DFT results

Crystal  Space group  Case  Theory  Remark  Result
C  Fd-3m  As on C's site next to interstitial C, charge 0, spin 1/2, about Cs symmetry, nucleus: C with 4 C at 1.45 to 1.59 Å, 2.27 Å from the atom with the most spin, mean of 2 alike  r²SCAN on HSE06 geometries  its atoms moved far from the named sites; in a test radical the isotropic part was over 25% off the all-electron value  isotropic ¹³C hyperfine coupling a 32.4 MHz; axial ¹³C hyperfine coupling b (A∥ = a + 2b) 3.56 MHz
4H-SiC  -  Ga–B complex (GaSi–BSi), 4H polytype, charge -1, spin 1/2, on the hexagonal site of Si and the hexagonal site of Si, about C1 symmetry, nucleus: C with 1 B at 1.82 Å and 3 Si at 1.88 to 1.89 Å, 2.72 Å from the atom with the most spin  DD-PBE0 on HSE06 geometries  -  isotropic ¹³C hyperfine coupling a 39.7 MHz; axial ¹³C hyperfine coupling b (A∥ = a + 2b) 11.4 MHz; net spin on the atom (in its Voronoi cell) 0.110 electrons